Computed values

* In4PtEu in No. 63: DFT-r2SCAN (remark: metallic, and in good metals electrons carry most of the heat) K/μ 2.13, speed of longitudinal sound waves 3.41 km s⁻¹, sound velocity v_T (shear mode) 1.83 km s⁻¹, v_m 2.04 km s⁻¹, θ_D 211 K, minimum lattice thermal conductivity 0.47 W/(m K)
* Ga3RuZr3Ge2 in No. 189: DFT-r2SCAN interband part of Im ε(ω) at a photon energy of 3 eV 23, interband part of Im ε(ω) at a photon energy of 5 eV 12
* LaTaP2O12S in No. 9: DFT-r2SCAN electron mass parallel to the c-axis 2.6 m₀, conduction-band effective mass along b 6.6 m₀
* Ti4C2BiS in No. 187: DFT-r2SCAN calculated energy gap 0.00 eV
* MoV2K3O8 in No. 164: r2SCAN+U average Bader charge of K 0.86 e, average Bader charge of V 2.24 e, average Bader charge of Mo 2.11 e, average Bader charge of O -1.15 e
* C5H3CuN5O2 in No. 15: r2SCAN+rVV10 pressure coefficient of the band gap dE_g/dP -14.4 meV/GPa, calculated slope of E_g versus the natural logarithm of volume 0.18 eV, calculated direct band gap deformation potential ∂E_g,dir/∂ln V 0.18 eV, volume scaling exponent of the magnetic moment 0.05, bulk modulus under hydrostatic loading 12.6 GPa
* SnPb5Br12 in No. 12: r2SCAN shifted to the HSE06 gap + SOC calculated absorption edge offset above E_g 0.50 eV, direct optical absorption onset E_onset at 10 μm⁻¹ 3.54 eV, optical absorption coefficient for vertical transitions at a wavelength of 589 nm 0.00 per μm, photovoltaic efficiency limit of a 0.5 μm film from direct optical transitions 7.1 %
* IrTa8 in No. 139: DFT-r2SCAN density of states at the Fermi level with spin-orbit coupling 0.88 per eV per atom, atomization energy per atom with SOC 7.61 eV atom⁻¹
* C5H4NI in No. 43: r2SCAN+rVV10 electron mass parallel to the c-axis 0.70 m₀, electron effective mass along [100] 6.8 m₀, conduction-band effective mass along b 11 m₀
* CeCs2F6 in No. 164: r2SCAN shifted to the HSE06 gap index of refraction at 589 nm for light polarized perpendicular to the c-axis 1.56, refractive index n_c at 589 nm 1.53
* C2F4 in No. 14: r2SCAN+rVV10 E_hull 428 meV per atom, E_coh per atom 4.43 eV atom⁻¹, crystallographic density D_x 2.38 g/cm^3
* C17H13NOS2 in P-1: r2SCAN+rVV10 electron effective mass along a direction 5° from [1−10] 1.2 m₀, electron effective mass at 25° from the a axis 17 m₀, electron effective mass at 10° from c* 36 m₀